Computed values

compound  system  functional  cell volume per atom [Å^3/atom]
fergusonite NbLuO4  biaxial ε_∥ = -1%, (001) plane  DFT-HSE06  11.8